* ZnInGaO4 in R3m, interstitial Li, ordered model, charge +1, no free-carrier scattering, 1e20 defects/cm³: r2SCAN + T-matrix and Boltzmann transport (remark: this method missed its lab check on dopants that give free carriers; the defect's scattering is probably a little low; the real, disordered material conducts heat much less well) average inverse relaxation time for phonon-defect scattering at 0.5 THz 0.014 ns⁻¹, average inverse relaxation time for phonon-defect scattering at 1 THz 0.22 ns⁻¹, average inverse relaxation time for phonon-defect scattering at 1.5 THz 1.3 ns⁻¹, average inverse relaxation time for phonon-defect scattering at 2 THz 4.7 ns⁻¹, average inverse relaxation time for phonon-defect scattering at 3 THz 50 ns⁻¹, average inverse relaxation time for phonon-defect scattering at 4 THz 58 ns⁻¹
* 3C-silicon carbide in F-43m, Si-site vanadium, q = +1, defect density 1×10²⁰ cm⁻³, without phonon-carrier scattering: r2SCAN + T-matrix and Boltzmann transport (remark: this method missed its lab check on dopants that give free carriers; the defect's scattering is probably a little low) average inverse relaxation time for phonon-defect scattering at 2 THz 0.15 ns⁻¹, average inverse relaxation time for phonon-defect scattering at 3 THz 0.85 ns⁻¹, average inverse relaxation time for phonon-defect scattering at 4 THz 3.1 ns⁻¹, average inverse relaxation time for phonon-defect scattering at 6 THz 35 ns⁻¹, average inverse relaxation time for phonon-defect scattering at 8 THz 140 ns⁻¹, average inverse relaxation time for phonon-defect scattering at 12 THz 61 ns⁻¹